Computed values

solute O at the asymmetric Σ75 (3 -4 0)/(2 -11 10) interface between two CsCl-type RuAl grains misoriented by 52.2° (lowest-energy solute arrangement identified, 4.5 per nm²) was studied in DFT-PBEsol (remark: not checked against measurements; the solute changed the boundary's structure; a lower structure may exist), where its avg. per-solute segregation energy (ref. ground-state site in bulk RuAl, negative = attractive) equals -2.12 eV.